DFT results

Formula & System & Theory & Remark & Result \\
\hline
amorphous ternary oxide containing gallium and zinc in a mole ratio of 5 to 1 & Ga atom (bonded to 4 O; 1.64 Å from the defect) at an O vacancy (charge 0; the missing O was bonded to 3 Ga; nearest metals Ga at 1.6 Å, Ga at 1.6 Å, Ga at 2.9 Å, Zn at 3.7 Å and Ga at 3.7 Å) & HSE06 on r2SCAN geometries & such values missed their lab check; a learned potential made the glass & ⁷¹Ga NMR quadrupolar coupling parameter C_Q 23.1 MHz \\
amorphous ternary oxide containing indium and gallium in a mole ratio of 1 to 2 & Ga atom (neighbours O at 1.83, 1.89 and 1.90 Å; H at 1.57 Å; nearest metal Ga at 3.12 Å; 1.57 Å from the defect) at interstitial H (charge -1; as H on metal; nearest metals Ga at 1.6 Å, Ga at 2.2 Å, Ga at 2.6 Å, In at 2.8 Å and Ga at 3.1 Å) & LAK on r2SCAN geometries & such values missed their lab check; a learned potential made the glass; usually not the lowest form at this charge & ⁷¹Ga NMR quadrupolar coupling parameter C_Q 18.6 MHz; quadrupolar asymmetry parameter η$_{Q}$ 0.13 \\
non-crystalline In–Ga–Zn oxide with [In]:[Ga]:[Zn] = 1:4:1 & Ga atom (bonded to 4 O; 4.00 Å from the defect) at an O vacancy with one H 2.5 Å away (charge +1; as H on metal; the missing O was bonded to 3 Ga; the metals nearest to the vacant site are Ga at 1.8 Å, Ga at 2.2 Å, Ga at 2.3 Å, Zn at 2.8 Å and Ga at 3.1 Å) & r²SCAN & such values missed their lab check; a learned potential made the glass & ⁷¹Ga NMR quadrupolar coupling parameter C_Q 15.7 MHz; quadrupolar asymmetry parameter η$_{Q}$ 0.57 \\
amorphous ternary oxide containing gallium and zinc in a mole ratio of 2 to 1 & Ga atom (bonded to 4 O; 2.77 Å from the defect) at interstitial H (charge +1; as a hydroxyl; nearest metals Ga at 2.4 Å, Zn at 2.5 Å, Zn at 2.6 Å, Ga at 2.8 Å and Ga at 3.1 Å) & r²SCAN & such values missed their lab check; a learned potential made the glass & ⁷¹Ga NMR quadrupolar coupling parameter C_Q 18.2 MHz; quadrupolar asymmetry parameter η$_{Q}$ 0.84 \\
amorphous In-Ga oxide (In:Ga = 1:5) & Ga atom (bonded to 5 O at 1.89 to 2.01 Å), defect-free, quenched sample 3 & LAK on r2SCAN geometries & such values missed their lab check; a learned potential made the glass & ⁷¹Ga NMR quadrupolar coupling parameter C_Q 17.4 MHz \\
Ga$_{2}$O$_{3}$ with an amorphous structure & Ga atom (bonded to 5 O; to 4 O without the defect; 3.93 Å from the defect) at an O vacancy (charge +2; the missing O was bonded to 3 Ga; nearest metals Ga at 1.9 Å, Ga at 2.1 Å, Ga at 2.4 Å, Ga at 3.5 Å and Ga at 3.5 Å) & HSE06 on r2SCAN geometries & such values missed their lab check; a learned potential made the glass & ⁷¹Ga NMR quadrupolar coupling parameter C_Q 8.4 MHz \\
amorphous Ga-Zn oxide (Ga:Zn = 1:1) & Ga atom (bonded to 4 O; 3.83 Å from the defect) at an O vacancy holding one H (charge -1; as H on metal; the missing O was bonded to 1 Ga and 3 Zn; nearest metals Zn at 1.7 Å, Ga at 1.7 Å, Zn at 1.8 Å, Zn at 2.1 Å and Zn at 3.7 Å) & LAK on r2SCAN geometries & such values missed their lab check; a learned potential made the glass; it may ionize in a larger cell; metals trap two of the electrons & ⁷¹Ga NMR quadrupolar coupling parameter C_Q -17.8 MHz \\